Formula  Symmetry  System  Functional  Remark  Result
epitaxial Pt strained to the in-plane lattice of Au(100)  -  -  r2SCAN+rVV10  this method missed its lab check on wetting  per-atom energy of deposited monolayer 1 relative to the unstrained bulk metal (negative if the film wets the substrate) 0.74 eV; formation energy per atom of monolayer 2 relative to the unstrained bulk metal 0.02 eV; formation energy per atom of monolayer 3 relative to the unstrained bulk metal -0.01 eV; areal energy cost of depositing the first monolayer from the bulk metal (negative if favorable) 1.42 J/m²; Eb per atom at 1 ML vs. free atoms (positive = bound) 5.37 eV; overlayer-to-subsurface energy difference per atom, E_sub − E_surf, for the first ML capped by one substrate layer -0.54 eV
zinc-blende GaP  F-43m  H on P's site, neutral, H relaxed off the site, like an interstitial beside a vacancy, 1e20 defects/cm³  PBEsol (partly with r2SCAN force constants) + T-matrix and Boltzmann transport  the same calculation in r2SCAN missed its lab check  lattice thermal conductivity κL at 300 K in the mass-only approximation for defect scattering 83.8 W/mK; phonon thermal conductivity at 300 K with defect-induced force-constant changes but no mass difference 28.8 W/mK
TiN(111)/o-Hf₀.₅Zr₀.₅O₂/TiN(111) heterostructure with extra O at an areal density of 5.6 nm⁻²  -  Cl on O's site (1.6 Å into the orthorhombic Hf0.5Zr0.5O2 from the electrode's outer plane that the polarization points away from; nearest its centre are Cl at 0.0 Å, Ti at 2.4 Å and Ti at 2.5 Å) in a stack  PBEsol on r2SCAN geometries  atoms' shifts narrowly missed their lab check; one small model of the interface; the oxide has a head-to-head domain wall  defect-induced initial-state O 1s core-level shift for one atom 3.3 Å from the defect center 0.24 eV
decomposition of adsorbed cyclo[CH₂CH₂CHCHCH] to adsorbed cyclopentadiene and an adsorbed hydrogen atom on the Hf/N-terminated (100) face of HfN  -  -  harmonic transition-state theory on optB88-vdW//rev-vdW-DF2  the same calculation in rev-vdW-DF2 missed its lab check on barriers; the program warned about an electronic state  log10 of the rate constant of the forward reaction in s⁻¹ at 200 °C 2.9; log10 of the rate constant of the forward reaction in s⁻¹ at 300 °C 4.8; log10 of the rate constant of the forward reaction in s⁻¹ at 400 °C 6.1; log10 of the reverse reaction rate per site in s⁻¹ at unit coverages and 300 °C 2.6
amorphous multicomponent oxide with In, Ga and Zn cations in a mole ratio of 2:3:1  -  O atom (bonded to 2 Ga and 1 Zn; 2.05 Å from the defect) at an O vacancy (charge +2; the missing O was bonded to 1 In, 2 Ga and 1 Zn; nearest metals Ga at 1.9 Å, Ga at 2.2 Å, Zn at 2.3 Å, In at 2.7 Å and Ga at 3.0 Å)  r²SCAN  such values missed their lab check; a learned potential made the glass; the sign means little, as η is near 1  C_Q(¹⁷O) 4.82 MHz; asymmetry ηQ of the quadrupole coupling tensor 0.94
a shorted capacitor of tetragonal (P4mm) KNbO3 (001) between Ni-ended NiAl(001) electrodes  -  17 cation planes thick, ending in KO, CsCl-type NiAl strained to fit the film, abrupt single-domain model  PBEsol with a finer k-mesh on r2SCAN+rVV10 geometries  the same calculation in r2SCAN+rVV10 missed its lab check; a band edge is near the Fermi level in r2SCAN+rVV10, so carriers may spill into the film; includes any change in the interface's bonding  Φn(P away from electrode) − Φn(P toward electrode) 0.67 eV
isolated slab with 4 metal-atom layers built from bulk P21/c ZrO₂ in the (001) orientation  -  H₂O uptake: 2 per 27 Å² per face  r2SCAN on r2SCAN+rVV10 geometries  not checked against measurements; sensitive to the arrangement of H  absolute vacuum-level difference between the two surfaces 0.00 eV
the reaction CCN* → C2* + N* on Al-terminated γ-TiAl(110)  -  -  harmonic transition-state theory on r2SCAN+rVV10//rev-vdW-DF2  the same calculation in rev-vdW-DF2 missed its lab check on barriers; the slab's lower magnetic state isn't used  log10 of the rate constant of the forward reaction in s⁻¹ at 200 °C 7.8; log10 of the rate constant of the forward reaction in s⁻¹ at 300 °C 8.7; log10 of the rate constant of the forward reaction in s⁻¹ at 400 °C 9.4; log10 of the reverse reaction rate per site in s⁻¹ at unit coverages and 300 °C 0.6
amorphous multicomponent oxide with In, Ga and Zn cations in a mole ratio of 2:1:2  -  O atom (bonded to 2 Ga and 1 Zn at 1.79 to 1.99 Å), quenched structure 4, no defects  r²SCAN  such values missed their lab check; a learned potential made the glass  C_Q(¹⁷O) -4.54 MHz; asymmetry ηQ of the quadrupole coupling tensor 0.83
amorphous multicomponent oxide with In, Ga and Zn cations in a mole ratio of 3:1:2  -  O atom (bonded to 3 In; 3.11 Å from the defect) at interstitial H (charge -1; as a hydroxyl; nearest metals In at 2.6 Å, In at 2.7 Å, In at 3.0 Å, In at 3.0 Å and In at 3.1 Å)  r²SCAN  not checked against measurements; a learned potential made the glass; the structure isn't a minimum in HSE06; it may ionize in a larger cell; metals trap two of the electrons, and in HSE06 such forms are almost never as stable as charge +1; includes a lasting rearrangement of the glass; without the cell's charged background, about 0.2 eV higher per unit of positive charge; with the core hole its sign may differ  initial-state O 1s core-level binding energy shift relative to the O average in the defect-free film -0.41 eV; initial-state oxygen 1s core-electron binding energy minus that of the same atom without the defect 0.11 eV
wurtzite GaN  P63mc  F on N's site next to a vacancy of Ga, charge 0, spin 1/2, about C1 symmetry, nucleus: Ga with 4 N at 1.93 to 1.95 Å, 1.93 Å from the atom with the most spin  PBEsol on HSE06 geometries  the isotropic part lacks core polarization  isotropic hyperfine parameter a(⁶⁹Ga) -74.0 MHz; anisotropic part (A∥ − a_iso)/2 of the ⁶⁹Ga hyperfine interaction 3.36 MHz
reaction in which Br₂ in water oxidizes the aluminum–antimony bond of the AlSb model cluster Al(OH)₂(H₂O)-SbH₂  -  3 extra explicit waters, c(etchant) = 1 mol/L, oxidation in one step  ωB97M-V/C-PCM//B3LYP-D4  this method missed its lab check; the metal has fewer neighbors than in many solids, so may react far more easily than its film; the metal may hold too few waters; ωB97M-V's barriers on metals are below measured ones  Gibbs energy of activation at 25 °C taken as the largest increase from the reactants or any preceding minimum 29.2 kJ/mol; log10 k (Eyring, per bond, k in s⁻¹, 25 °C, 1 M etchant) 7.7
alpha-cristobalite SiO₂ (101) surface carrying 4.9 × 10¹⁴ NH₂/cm²  -  loss peak (mostly the symmetric N-H stretch of weakly hydrogen-bonded NH2 bonded to Si) in the infrared difference spectrum (after less before, reacting groups only, field normal to the surface, 20 cm-1 line width) of the step N-H* + SiMe3(NMe2) → N-SiMe3* + HNMe2, A_cell = 1.6 nm²  r2SCAN+rVV10  not checked against measurements; one of several forms of this termination; the product may have lower forms  lost infrared intensity, normalised to one cell and quoted for a single line of matching height 1.0 km/mol
β-ZrF4(100)  -  reaction Zr* + pyridine(g) → Zr(py)* (py = pyridine) at a top Zr atom (originally bonded to 6 F), 1.54 nm² cell  RPBE//r2SCAN+rVV10  not checked against measurements  reaction energy of ligand uptake -0.45 eV
dissociative attachment process e + CoBr(CO)₂ → Br⁻ + Co(CO)₂ in the gas phase  -  -  PBE0-D3(BJ)//ωB97X-D3(BJ)  not checked against measurements; the double hybrid and the other functionals disagree  reaction threshold energy from thermochemistry at 0 K 0.14 eV
interstitial hydrogen near the interface of a pseudomorphic Si₀.₅Ge₀.₅ layer on Si(001)  -  7.4 Å into Si₀.₅Ge₀.₅ from interface 1, bonded to 1 Ge + 1 Si at charge +1 and to 1 Si at charge -1  HISS  one site in one model; a metastable level in HSE06; the same calculation in HSE06 missed its lab check  defect transition level (+1/0) above EV of Si₀.₅Ge₀.₅ 0.82 eV; defect transition level (0/-1) above EV of Si₀.₅Ge₀.₅ 0.09 eV